Computed values

We ran r2SCAN+rVV10 on a zero-bias junction of w-Al0.86Sc0.14N(0001) with Ta-terminated TaN(111) on both sides (rock-salt TaN strained to fit a film 8 cation layers thick, ordered alloy with the less common cation in zigzag chains, sharp interfaces, single domain, polarized toward the interface in question) (remark: not checked against measurements; an electrode reconstructed) and found that its areal density of contacts from the film's Al to the electrode's Ta is 16.4 per nm², its shortest length of contacts from the film's Al to the electrode's Ta is 2.84 Å, its mean length of contacts from the film's Al to the electrode's Ta is 3.04 Å, its areal density of contacts from the film's Sc to the electrode's Ta is 4.9 per nm², its shortest length of contacts from the film's Sc to the electrode's Ta is 2.95 Å and its mean length of contacts from the film's Sc to the electrode's Ta is 3.26 Å.